Computed values

At the r2SCAN+rVV10 level, the reaction Ti-O + NH3 → Ti-NH2 + H-O of one molecule with one Ti-O bond in amorphous TiO2 (at one 2.02 Å bond picked as typical, with the attacked Ti bonded to 6 O, and the leaving O to 3 Ti at angles of 109° and 129° to the bond, before the molecule comes) (remark: a learned potential made the glass) shows a Bader effective charge of the Ti being attacked of 2.34 e and a Bader charge on the leaving O atom of -1.22 e.